We ran HSE06 on trigonal AsB₂Ga₂N₃ [P3m1, trigonal] (remark: doubtful: it includes the strain energy of another functional's geometry) and found that its enthalpy of formation is -0.18 eV atom⁻¹.
We ran SCAN on PbGe8Si3 [P3m1] (remark: doubtful: it includes the strain energy of another functional's geometry) and found that its enthalpy of formation is 0.13 eV atom⁻¹.
We ran r2SCAN+rVV10 on rhombohedral As₂Sb₂Te₃ [R3̄m, rhombohedral] and found that its enthalpy of formation is -0.01 eV atom⁻¹.
We ran r2SCAN on CdZnTiSe4 [I-4] and found that its enthalpy of formation is -0.89 eV atom⁻¹.
When MgZnInAl2 [I4mm] is calculated with rMS-RPBEl (remark: doubtful: it includes the strain energy of another functional's geometry), the enthalpy of formation is 0.03 eV atom⁻¹.
When ZrSnS4 [Imm2] is calculated with MACE-MPA-0 (machine-learned potential) (remark: doubtful: it includes the strain energy of another functional's geometry), the enthalpy of formation is -0.90 eV atom⁻¹.
We ran optPBE-vdW on tetragonal In₂Mn [P4/mmm, tetragonal] and found that its enthalpy of formation is 0.15 eV atom⁻¹.
We ran PBEsol on Ruddlesden-Popper Ba₄S₁₀Zr₃ [I4/mmm, tetragonal] and found that its enthalpy of formation is -1.93 eV atom⁻¹.
When orthorhombic Cl₃LiZn [Cmc2₁, orthorhombic] is calculated with rev-vdW-DF2, the enthalpy of formation is -1.56 eV atom⁻¹.
We ran r2SCAN on Ti4C3O [Cmmm] and found that its enthalpy of formation is -1.55 eV atom⁻¹.
When triclinic H₁₆O₄P₂Sn₆ [P1̄, triclinic] is calculated with LDA (remark: doubtful: it includes the strain energy of another functional's geometry), the enthalpy of formation is -0.31 eV atom⁻¹.
We ran r2SCAN on orthorhombic Co₃MnNi₃Pd [Amm2, orthorhombic] (remark: doubtful: it includes the strain energy of another functional's geometry) and found that its enthalpy of formation is -0.02 eV atom⁻¹.
When delafossite AgO₂Sc is calculated with HSE06, the enthalpy of formation is -2.40 eV atom⁻¹.
When tetragonal AlIn₄Ti₅ [P4/mmm, tetragonal] is calculated with r2SCAN, the enthalpy of formation is -0.30 eV atom⁻¹.
When rhombohedral ClF₆K [R3̄m, rhombohedral] is calculated with BEEF-vdW, the enthalpy of formation is -1.25 eV atom⁻¹.
We ran PBEsol on tetragonal Ge₂LaRu₂Sr [P4mm, tetragonal] and found that its enthalpy of formation is -0.58 eV atom⁻¹.
We ran SCAN+rVV10 on HfNbSnS6 [P-31c] (remark: doubtful: it includes the strain energy of another functional's geometry) and found that its enthalpy of formation is -1.12 eV atom⁻¹.
We ran rev-vdW-DF2 on rhombohedral Ge₄S₃SnTe₂ [R3m, rhombohedral] and found that its enthalpy of formation is -0.27 eV atom⁻¹.
When rhombohedral MgSc₂Se₆Si [R3̄, rhombohedral] is calculated with SevenNet-l3i5 (machine-learned potential), the enthalpy of formation is -1.11 eV atom⁻¹.
When trigonal C₂Mg₂NbZr₃ [P3̄m1, trigonal] (0% unlike-species pairs, P3m1 ordering) is calculated with OFR2 (remark: doubtful: it includes the strain energy of another functional's geometry), the enthalpy of formation is -0.49 eV atom⁻¹.
When tetragonal AsS₃Sc₄ [I4/mmm, tetragonal] is calculated with r2SCAN, the enthalpy of formation is -2.00 eV atom⁻¹.
When tetragonal Co₂InTa [P4/mmm, tetragonal] is calculated with HSE06 (remark: doubtful: it includes the strain energy of another functional's geometry), the enthalpy of formation is -0.18 eV atom⁻¹.
When MgZn3S2Te2 [R3m] is calculated with r2SCAN, the enthalpy of formation is -0.78 eV atom⁻¹.
When CrTa4NbC6 [P2/m] is calculated with r2SCAN+rVV10, the enthalpy of formation is -0.61 eV atom⁻¹.